Calculated properties

With HISS, we obtain for the hydrogen interstitial (H_i) in the vicinity of the monolayer MoS2/a-Al2O3 interface (distance to interface 1 = 6.5 Å, in a-Al2O3, CN(O) = 1 at q = +1, CN(Al) = 2 at q = -1) (remark: one site in one model; one charge is only metastable; its depth differs with its charge; the same calculation in HSE06 missed its lab check) a (+1/-1) charge transition level above the VBM of monolayer MoS2 of 2.46 eV.

With HISS, we obtain for an S vacancy with added H near the interface of h-BN on monolayer MoS2 (1.5 Å into the monolayer MoS2 from interface 1) (remark: one site in one model; one charge is only metastable; includes a wider rearrangement of the stack; the same calculation in HSE06 missed its lab check) a (-1/-2) charge transition level above the VBM of monolayer MoS2 of 2.73 eV.

Calculations on the oxygen-vacancy–hydrogen complex near the interface of amorphous-SiO2-capped monolayer MoS2 (at a depth of 1.8 Å in amorphous SiO2 from interface 1) with TASK (remark: one site in one model; one charge is only metastable; the passivant doesn't stay bonded at the defect; includes a wider rearrangement of the stack; the same calculation in HSE06 missed its lab check) yield a (+2/+1) charge transition level above the VBM of monolayer MoS2 of -3.83 eV.